With r²SCAN, we obtain for RuAc2NaSe6 (Fm-3m, cubic) (remark: not the ground state) a density of 6.804 g/cm³, a mean distance to the nearest neighbour of 2.682 Å, a lattice constant a of 10.09 Å and a mean distance from the Ru site to its 6 nearest neighbours of 2.440 Å.